First-principles data

TbPtP in F4̄3m, No. 216 by PBEsol+U+SOC -> average DOS within approximately ±0.2 eV of the Fermi level 0.011 states/eV per atom, maximum site-projected spin moment 5.870 Bohr magnetons, largest single-atom μ_orb (magnitude) 1.069 Bohr magnetons
Ga₅AlN₃As₃ in Cm, No. 8, in the unit cell of Ga₅AlN₃P₃ by DFT-PBEsol -> average DOS within approximately ±0.4 eV of the Fermi level 0.053 states/eV per atom
Hf₂ZrTiO₈ in C2/m, No. 12, +1% isotropic strain within the (001) plane by hybrid DFT (HSE06) -> conduction-band effective mass 1.06 mₑ
BaFeSb2O6 in R3 by DFT-PBEsol -> compression modulus 50 GPa
ZrZn₂Ga in P6₃/mmc, No. 194 by DFT-PBEsol -> formation energy per atom -0.17 eV atom⁻¹
Al4CN2O in I-42m by DFT-PBEsol -> elastic tensor component C33 276.2 GPa, elastic tensor component C44 148.1 GPa, ν (Hill average) 0.268, speed of sound (longitudinal, polycrystalline) 9.976 km/s, shear sound speed (polycrystalline) 5.619 km/s, Debye temperature Θ_D from the average sound velocity 840.7 K
VCr₅Sn₂ in P4̄m2, No. 115 by TM (remark: doubtful: it includes the strain energy of another functional's geometry) -> formation energy per atom 0.11 eV atom⁻¹
Sn₇S₂Se₂Te₃ in R3̄m, No. 166, +2.4% isotropic strain within the (0001) plane by DFT (r2SCAN) -> ΔE vs. the undeformed cell 7.425 meV atom⁻¹, avg. in-plane stress (+ = tension) 1.715 GPa